Computed values

## rhombohedral GeTe(11$\bar{2}$0)/orthorhombic SrHfO$_3$(010) interface
r2SCAN+rVV10 results
W$_{sep}$: 0.699 J/m2
minimum distance across the interface d$_{min}$: 1.90 Å
interface dipole barrier: 1.17 eV

## Hf2Mn3Ni (space group R-3m)
r2SCAN meta-GGA results
ΔH$_f$: -0.26 eV per atom

## a-SiO$_2$/(Ge,Sc)O$_x$/a-HfO$_2$ (Ge:Sc = 75:25 in the interlayer)
r2SCAN meta-GGA results
remark: a learned potential made the glass
threshold-voltage change (ΔV$_{TH}$): -0.176 V
added thickness: 2.56 Å
energy relative to the crystalline oxide, normalised per cation: 0.319 eV

## cubic GeTe(111) deposited on hexagonal Li$_3$P(10$\bar{1}$0), fit 2
r2SCAN+rVV10 with HSE06 band edges results
valence band offset of GeTe with respect to Li$_3$P: 1.10 eV
conduction band offset of GeTe with respect to Li$_3$P: 0.0979 eV

## Mn$_2$FeAl$_3$ (space group No. 123)
r2SCAN meta-GGA results
V/N: 13.3 Å^3/atom

## bcc Ta(100)/triclinic HfZrO$_4$(001) [baddeleyite (001)] interface
r2SCAN+rVV10 results
minimum distance across the interface d$_{min}$: 1.97 Å
interface dipole barrier: -0.136 eV

## cubic ScPt$_3$(100)/cubic CaS(100) interface
r2SCAN+rVV10 results
minimum distance across the interface d$_{min}$: 2.58 Å
interface dipole barrier: 1.29 eV

## ReSi on amorphous Al2O3
r2SCAN meta-GGA results
remark: a learned potential made the glass; this method failed a lab check: effective work function on HfO₂
EWF: 4.07 eV

## film of cubic TiW(110) [bcc (110)] on c-BN(110)
r2SCAN+rVV10 with HSE06 band edges results
remark: this method failed a lab check: a barrier's change between two metals on one substrate
electron Schottky barrier: 3.14 eV
hole Schottky barrier: 2.65 eV

## Fd-3m Bi2Ir2O7(110) on F-43m SiC(110)
r2SCAN+rVV10 with HSE06 band edges results
remark: this method failed a lab check: a barrier's change between two metals on one substrate
electron Schottky barrier: 1.04 eV
hole Schottky barrier: 1.18 eV

## Hf in Cu at 400 K
r2SCAN meta-GGA results
Gibbs energy of GB segregation: -0.910 eV
E$_{seg}$,min: -1.05 eV
solute misfit volume: 10.8 Å3

## Pnma Sb2S3(101) on Pm-3m K3AuO(110)
r2SCAN+rVV10 with HSE06 band edges results
valence band offset of Sb$_2$S$_3$ with respect to K$_3$AuO: -1.01 eV
conduction band offset of Sb$_2$S$_3$ with respect to K$_3$AuO: -0.631 eV

## bilayer with LaOBr on top of phosphorene
HSE06 with r2SCAN's spin-orbit shift results
calculated band gap of phosphorene: 1.55 eV
calculated band gap of LaOBr: 5.54 eV

## trigonal Sb$_2$Te(0001)/tetragonal FeGa$_3$(111) interface
r2SCAN+rVV10 results
remark: this method failed a lab check: work of separation
W$_{sep}$: 1.38 J/m2

## cubic BaS(100) deposited on cubic Si(100), fit 3
r2SCAN+rVV10 with HSE06 band edges results
valence band offset of BaS with respect to Si: -1.17 eV
conduction band offset of BaS with respect to Si: 0.779 eV

## P63/mmc Ti(0001) on Ibam SiS2(100), fit 3
r2SCAN+rVV10 results
minimum distance across the interface d$_{min}$: 2.29 Å
interface dipole barrier: -0.419 eV

## anti-bixbyite Mg$_3$P$_2$(110)/cubic InAs(110) interface
r2SCAN+rVV10 results
W$_{sep}$: 1.43 J/m2
minimum distance across the interface d$_{min}$: 2.55 Å
interface dipole barrier: -0.562 eV

## cubic Ho$_2$O$_3$(110)/eulytite-type Bi$_4$Ge$_3$O$_{12}$(110) interface
r2SCAN+rVV10 results
W$_{sep}$: 1.77 J/m2
minimum distance across the interface d$_{min}$: 1.81 Å
interface dipole barrier: -0.918 eV

## rutile RuO$_2$(100)/cubic ZnS(110) interface
r2SCAN+rVV10 results
minimum distance across the interface d$_{min}$: 1.97 Å
interface dipole barrier: 0.183 eV

## Ti$_2$Ni$_3$Zn (space group No. 164)
r2SCAN meta-GGA results
bulk modulus: 173 GPa

## fcc Al(100)/tetragonal Ta$_3$B$_2$(111) interface, fit 3
r2SCAN+rVV10 results
W$_{sep}$: 3.76 J/m2
minimum distance across the interface d$_{min}$: 2.18 Å
ΔΦ (Al relative to Ta$_3$B$_2$): 0.0443 eV

## tetragonal tungsten disilicide (space group No. 139)
r2SCAN meta-GGA results
elastic shear modulus: 208 GPa
Young's modulus E: 482 GPa
lab value: shear modulus 204 GPa, Young's modulus 467.9 GPa

## Fm-3m CaSe(100) on P-3m1 Ag2BaS2(10-11)
r2SCAN+rVV10 results
W$_{sep}$: 0.735 J/m2
minimum distance across the interface d$_{min}$: 2.70 Å
interface dipole barrier: 0.330 eV

## film of Re on BP(110)
r2SCAN meta-GGA results
interface energy: 1.86 J/m2